Computed values

At the r²SCAN level, CaO4Sr [C2, No. 5] shows a bulk modulus of 86 GPa. At the r²SCAN level, Hf7O16Pd [P1, No. 1] shows a bulk modulus of 178 GPa. At the r²SCAN level, Al9Ba6Zn [P3m1, No. 156] shows a bulk modulus of 35 GPa. According to r²SCAN, Co6TiW [P4/mmm, No. 123] has a bulk modulus of 247 GPa. According to r²SCAN, Nb7Ni3O20 [P-1, No. 2] has a bulk modulus of 172 GPa. At the r²SCAN level, CaTh4N4 [P2/m] shows a bulk modulus of 118 GPa. According to r²SCAN+rVV10, Ho3Er2Se6 [C2/m] has a bulk modulus of 74 GPa. At the r²SCAN level, Li2RhZn [F-43m, No. 216] shows a bulk modulus of 81 GPa. According to r²SCAN+rVV10, InGaTe2 [P63mc] has a bulk modulus of 24 GPa. At the r²SCAN level, GdIn31O48 [P2, No. 3] shows a bulk modulus of 168 GPa. According to r²SCAN, Na4O12Si3Sn2 [R-3c, No. 167] has a bulk modulus of 120 GPa. According to r²SCAN, Ca23CeO48PoW7 [P-1, No. 2] has a bulk modulus of 129 GPa. According to r²SCAN+rVV10, CuMgZnTe3 [P-1] has a bulk modulus of 34 GPa. According to r²SCAN, CsTi2W5Si14N28 [Pm] has a bulk modulus of 80 GPa. According to r²SCAN+rVV10, Sr2CaCd2As2Se2 [R-3m] has a bulk modulus of 52 GPa. At the r²SCAN level, TiTa2Bi [P4/nmm] shows a bulk modulus of 57 GPa.